Simulation summary

## gas-phase reaction SiH3(StBu) → SiH2 + tBuSH
transition-state theory on r2SCAN-D4//PBE0-D3(BJ) results
remark: not checked against measurements; the saddle lies below the separated products
log10 of the high-pressure-limit unimolecular rate constant k∞ in s⁻¹ at 200 °C: -14.6
log10 of the high-pressure-limit unimolecular rate constant k∞ in s⁻¹ at 300 °C: -8.9
log10 of the high-pressure-limit unimolecular rate constant k∞ in s⁻¹ at 400 °C: -5.0

## gas-phase reaction GeH3(NEt2) → GeH2 + HNEt2
transition-state theory on ωB97M(2)//PBE0-D3(BJ) results
remark: not checked against measurements
log10 of the high-pressure-limit unimolecular rate constant k∞ in s⁻¹ at 200 °C: -10.9
log10 of the high-pressure-limit unimolecular rate constant k∞ in s⁻¹ at 300 °C: -6.6
log10 of the high-pressure-limit unimolecular rate constant k∞ in s⁻¹ at 400 °C: -3.6

## gas-phase reaction PH2(NMe2) → PH3 + MeN=CH2
transition-state theory on PBE0-D3(BJ) results
remark: not checked against measurements
log10 of the high-pressure-limit unimolecular rate constant k∞ in s⁻¹ at 200 °C: -21.1
log10 of the high-pressure-limit unimolecular rate constant k∞ in s⁻¹ at 300 °C: -15.1
log10 of the high-pressure-limit unimolecular rate constant k∞ in s⁻¹ at 400 °C: -10.9

## the gas-phase reaction V(OiPr)4 → VH(OiPr)3 + Me2CO
transition-state theory on r2SCAN-D4//PBE0-D3(BJ) results
remark: not checked against measurements; the saddle lies below the separated products
log10 of the high-pressure-limit unimolecular rate constant k∞ in s⁻¹ at 200 °C: -6.7
log10 of the high-pressure-limit unimolecular rate constant k∞ in s⁻¹ at 300 °C: -3.1
log10 of the high-pressure-limit unimolecular rate constant k∞ in s⁻¹ at 400 °C: -0.5

## gas-phase reaction BCl2(NHEt) → BHCl2 + HN=CHMe
transition-state theory on r2SCAN-D4//PBE0-D3(BJ) results
remark: not checked against measurements
log10 of the high-pressure-limit unimolecular rate constant k∞ in s⁻¹ at 200 °C: -12.8
log10 of the high-pressure-limit unimolecular rate constant k∞ in s⁻¹ at 300 °C: -8.3
log10 of the high-pressure-limit unimolecular rate constant k∞ in s⁻¹ at 400 °C: -5.1

## the gas-phase reaction Hf(NMe2)4 → HfH(NMe2)3 + MeN=CH2
transition-state theory on ωB97M-V//PBE0-D3(BJ) results
remark: not checked against measurements; the saddle lies below the separated products
log10 of the high-pressure-limit unimolecular rate constant k∞ in s⁻¹ at 200 °C: -6.7
log10 of the high-pressure-limit unimolecular rate constant k∞ in s⁻¹ at 300 °C: -3.3
log10 of the high-pressure-limit unimolecular rate constant k∞ in s⁻¹ at 400 °C: -0.8

## the gas-phase reaction P(NiPr2)3 → PH(NiPr2)2 + iPrN=CMe2
transition-state theory on PBE0-D3(BJ) results
remark: not checked against measurements
log10 of the high-pressure-limit unimolecular rate constant k∞ in s⁻¹ at 200 °C: -20.9
log10 of the high-pressure-limit unimolecular rate constant k∞ in s⁻¹ at 300 °C: -14.8
log10 of the high-pressure-limit unimolecular rate constant k∞ in s⁻¹ at 400 °C: -10.5

## gas-phase reaction BH2(tBu) → BH3 + Me2C=CH2
transition-state theory on PBE0-D3(BJ) results
remark: not checked against measurements; the saddle lies below the separated products
log10 of the high-pressure-limit unimolecular rate constant k∞ in s⁻¹ at 200 °C: 3.8
log10 of the high-pressure-limit unimolecular rate constant k∞ in s⁻¹ at 300 °C: 6.2
log10 of the high-pressure-limit unimolecular rate constant k∞ in s⁻¹ at 400 °C: 7.7

## gas-phase reaction SiCl3(NiPr2) → SiCl3(NHiPr) + propene
transition-state theory on r2SCAN-D4//PBE0-D3(BJ) results
remark: not checked against measurements
log10 of the high-pressure-limit unimolecular rate constant k∞ in s⁻¹ at 200 °C: -14.0
log10 of the high-pressure-limit unimolecular rate constant k∞ in s⁻¹ at 300 °C: -9.1
log10 of the high-pressure-limit unimolecular rate constant k∞ in s⁻¹ at 400 °C: -5.7

## gas-phase reaction P(OtBu)3 → P(OH)(OtBu)2 + Me2C=CH2
transition-state theory on ωB97M(2)//PBE0-D3(BJ) results
remark: not checked against measurements
log10 of the high-pressure-limit unimolecular rate constant k∞ in s⁻¹ at 200 °C: -9.8
log10 of the high-pressure-limit unimolecular rate constant k∞ in s⁻¹ at 300 °C: -5.7
log10 of the high-pressure-limit unimolecular rate constant k∞ in s⁻¹ at 400 °C: -2.7

## gas-phase reaction TeH(OtBu) → TeH(OH) + Me2C=CH2
transition-state theory on ωB97M-V//PBE0-D3(BJ) results
remark: not checked against measurements
log10 of the high-pressure-limit unimolecular rate constant k∞ in s⁻¹ at 200 °C: -11.3
log10 of the high-pressure-limit unimolecular rate constant k∞ in s⁻¹ at 300 °C: -6.9
log10 of the high-pressure-limit unimolecular rate constant k∞ in s⁻¹ at 400 °C: -3.7

## the gas-phase reaction GaH2(NiPr2) → GaH3 + iPrN=CMe2
transition-state theory on CCSD(T)//PBE0-D3(BJ) results
remark: not checked against measurements
log10 of the high-pressure-limit unimolecular rate constant k∞ in s⁻¹ at 200 °C: -2.0
log10 of the high-pressure-limit unimolecular rate constant k∞ in s⁻¹ at 300 °C: 0.7
log10 of the high-pressure-limit unimolecular rate constant k∞ in s⁻¹ at 400 °C: 2.6